Computed values

compound & space group & case & theory & remark & result & expt. \\
\hline
rocksalt plutonium monophosphide & - & - & MGGAC & - & density of states within about 0.4 eV of the Fermi level 1.439 states/eV per atom; spin polarisation near the Fermi level 90.83 %; largest spin moment on one atom 4.861 μB & ordered moment 0.71 μB (for Pu) \\
zirconium triselenide & P2$_{1}$/m & - & DFT-PBEsol & - & density of states within about 0.4 eV of the Fermi level 0.139 states/eV per atom & - \\
Au$_{2}$Ag & I4/mmm & - & HISS & - & density of states within about 0.4 eV of the Fermi level 0.230 states/eV per atom & - \\
Rh$_{2}$NiAl$_{3}$ & P2/m & - & HISS & doubtful: the cells may differ in a second way, such as a distortion that only some of them made, so their differences needn't come from the stated change & density of states within about 0.4 eV of the Fermi level 0.196 states/eV per atom & - \\
TiRh3 & P63/mmc & Ru substituting for Rh, 1 in 18 & DFT-r2SCAN & - & density of states within about 0.4 eV of the Fermi level 0.821 states/eV per atom & - \\
Sn$_{2}$Ge$_{3}$ & C2/m & phosphorus substituting for germanium (site 2 of 3), on 1 of 18 sublattice sites & optPBE-vdW & - & density of states within about 0.4 eV of the Fermi level 0.182 states/eV per atom & - \\
V$_{6}$RhGa & Pm-3 & iron substituting for rhodium, on 1 of 4 sublattice sites & DFT-HSE06 & - & density of states within about 0.4 eV of the Fermi level 0.664 states/eV per atom & - \\
Ta$_{4}$AlB$_{10}$ & P6/mmm & - & DFT-PBEsol & - & density of states within about 0.4 eV of the Fermi level 0.257 states/eV per atom; shear modulus (Hill average) 169.7 GPa; Young's modulus (Hill average) 421.6 GPa; elastic constant C11 606.8 GPa; elastic constant C12 95.84 GPa; elastic constant C13 163.3 GPa & - \\
L12 FePt3 & Pm-3m & - & BEEF-vdW & not the ground state & density of states within about 0.4 eV of the Fermi level 1.079 states/eV per atom; spin polarisation near the Fermi level -41.55 %; largest spin moment on one atom 3.182 μB & ordered moment 3.3 μB (Cu3Au type, for Fe, 0 K, saturation moment) \\
Mn4Ga4AlIn3 & Imm2 & - & DFT-PBEsol & not the ground state & density of states within about 0.4 eV of the Fermi level 0.608 states/eV per atom; spin polarisation near the Fermi level -8.20 %; shear modulus (Hill average) 60.60 GPa; Young's modulus (Hill average) 148.1 GPa; highest zone-centre vibration of the computed cell 338.8 cm⁻¹; largest spin moment on one atom 1.757 μB & - \\
Nb$_{6}$MnRh & Pm-3 & - & r²SCAN+rVV10 & - & density of states within about 0.4 eV of the Fermi level 0.835 states/eV per atom & - \\
WAl$_{5}$ & P6$_{3}$22 & magnesium substituting for tungsten, on 1 of 8 sublattice sites & HSE12s & - & density of states within about 0.4 eV of the Fermi level 0.221 states/eV per atom & - \\
YPd3S4 & Pm-3n & P substituting for S, 1 in 16 & DFT-PBEsol & - & density of states within about 0.4 eV of the Fermi level 0.278 states/eV per atom & - \\
Pd8AgZn2 & C2/m & - & DFT-PBEsol & - & density of states within about 0.4 eV of the Fermi level 0.823 states/eV per atom & - \\
Nb$_{5}$W$_{4}$Al & P4/mmm & neutral aluminum antisite on the tungsten site (14-fold site), 40-atom simulation cell & optPBE-vdW & - & density of states within about 0.4 eV of the Fermi level 0.682 states/eV per atom & - \\
LaRhSn3 & I4mm & - & r²SCAN+SOC & - & density of states within about 0.4 eV of the Fermi level 0.348 states/eV per atom & - \\